Calculated properties

[PBE+U] KAgNiO2 (Cccm): ΔEf = -0.88 eV atom⁻¹
[rSCAN] WMoN (I-4m2) (remark: doubtful: it includes the strain energy of another functional's geometry): ΔEf = -0.26 eV atom⁻¹
[PBEsol] RuCoSi4 (R-3m): ΔEf = -0.45 eV atom⁻¹
[LDA] Sn3C2Ge (P3m1): ΔEf = 0.68 eV atom⁻¹